We ran hybrid DFT (HSE06) on substitutional sulfur on the oxygen site (S_O) in monoclinic HfO₂ (defect charge -1, S = 1/2, O position (3 × Hf, d_avg = 2.08 Å), ~C1 point symmetry) and found that its sum of Hf atomic spin populations is 0.67 electrons, its sum of O atomic spin populations is 0.32 electrons and its sum of S atomic spin populations is 0.01 electrons.